DFT results

A neutral Pt antisite on the Au site (PtAu) (site 5 of 5) in Au<sub>15</sub>Pt [P-6m2] (simulation box of 32 atoms) was studied in DFT-r2SCAN, where its electronic density of states near the Fermi level (within about 0.4 eV) equals 0.324 states/eV per atom.
A neutral Mg-on-Au antisite in Mg7Au2In [I4/mmm] (50-atom cell) was studied in DFT-r2SCAN, where its mean outward displacement of first-shell atoms from the defect site equals 0.167 Å and its maximum host-atom displacement equals 0.246 Å.